ZrN(100), initially unterminated, after 4.8 N/nm² were exchanged for 3 F each, 0.84 nm² cell by r2SCAN+rVV10 (remark: a rebuilt layer, which a real surface needn't reach; its electronic state is in doubt) => mean net Bader charge before modification, lifted surface Zr atoms bonded to 5 added F atoms 1.99 e, mean Bader charge after the modification, lifted surface Zr bonded to 5 F of the added atoms 2.69 e, mean d(Zr–N) of intact back bonds before modification (lifted surface Zr bearing 5 added F) 2.294 Å, average post-modification Zr–N bond distance over the unbroken backbonds of lifted surface Zr coordinated to 5 added F 2.214 Å
initially bare β-Si3N4(10-10), after adsorbing 9.1 H per nm², 1.32 nm² cell by r2SCAN+rVV10 (remark: a rebuilt layer, which a real surface needn't reach) => mean Bader charge before modification of surface N bonded to 1 H of the added atoms -2.28 e, ⟨q_Bader⟩ after modification, surface N coordinated by 1 added H -2.00 e, initial mean bond distance to back-bonded Si neighbours, intact bonds, for surface N that takes up 1 added H 1.614 Å, mean N–Si back-bond length after modification, intact back bonds of surface N bonded to 1 added H 1.713 Å
TiO2-terminated (001) surface of tetragonal SrTiO3, bare before adsorbing 5.0 HCl per nm², 1.21 nm² cell by r2SCAN+rVV10 (remark: a rebuilt layer, which a real surface needn't reach) => mean Bader charge before modification of surface O bonded to 1 H of the added atoms -1.25 e, ⟨q_Bader⟩ after modification, surface O coordinated by 1 added H -1.32 e, mean length of the intact back bonds to Sr, Ti before the modification (surface O bonded to 1 H of the added atoms) 2.311 Å, mean length of the intact back bonds to Sr, Ti after the modification (surface O bonded to 1 H of the added atoms) 2.442 Å
In0.5Ga0.5As (110) surface, bare before adsorption, with 8.2 × 10¹⁴ Cl atoms/cm² adsorbed, 1.46 nm² cell by r2SCAN+rVV10 (remark: a rebuilt layer, which a real surface needn't reach; the alloy is an ordered stand-in) => mean net Bader charge before modification, lifted surface In atoms bonded to 3 added Cl atoms 0.74 e, mean Bader charge after the modification, lifted surface In bonded to 3 Cl of the added atoms 1.34 e, mean d(In–As) of intact back bonds before modification (lifted surface In bearing 3 added Cl) 2.603 Å, average post-modification In–As bond distance over the unbroken backbonds of lifted surface In coordinated to 3 added Cl 2.575 Å
O adsorbed on clean Au(111), coverage 6.9 nm⁻², 0.87 nm² cell by r2SCAN+rVV10 (remark: a rebuilt layer, which a real surface needn't reach) => mean net Bader charge before modification, lifted surface Au atoms bonded to 4 added O atoms -0.03 e, mean Bader charge after the modification, lifted surface Au bonded to 4 O of the added atoms 1.19 e, average length of the intact Au–Au back bonds before surface modification, for a lifted surface Au that binds 4 added O 2.899 Å, average length of the intact Au–Au back bonds after surface modification, for a lifted surface Au bonded to 4 added O 3.194 Å
asymmetric-dimer Si0.5Ge0.5(100)-p(2×2) dosed from the pristine state to 6.5 adsorbed O per nm², 1.23 nm² cell by r2SCAN+rVV10 (remark: a rebuilt layer, which a real surface needn't reach; one random arrangement of the alloy) => mean net Bader charge before modification, lifted surface Ge atoms bonded to 2 added O atoms 0.02 e, mean Bader charge after the modification, lifted surface Ge bonded to 2 O of the added atoms 1.35 e
F-substituted H/4H-SiC(000-1) (one H atop each outermost C, 12.2 H per nm² replaced), 0.98 nm² cell by r2SCAN+rVV10 (remark: a rebuilt layer, which a real surface needn't reach; on the hexagonally stacked one of this polytype's two terraces) => mean Bader charge before modification of surface Si bonded to 1 F of the added atoms 2.91 e, ⟨q_Bader⟩ after modification, surface Si coordinated by 1 added F 3.03 e, initial mean bond distance to back-bonded C neighbours, intact bonds, for surface Si that takes up 1 added F 1.873 Å, mean Si–C back-bond length after modification, intact back bonds of surface Si bonded to 1 added F 1.879 Å
Si(111), with one H on each top Si atom, after adsorbing 3.5 H per nm², 1.15 nm² cell by r2SCAN+rVV10 (remark: a rebuilt layer, which a real surface needn't reach) => mean Bader charge before modification of surface Si bonded to 1 H of the added atoms -0.01 e, ⟨q_Bader⟩ after modification, surface Si coordinated by 1 added H 0.69 e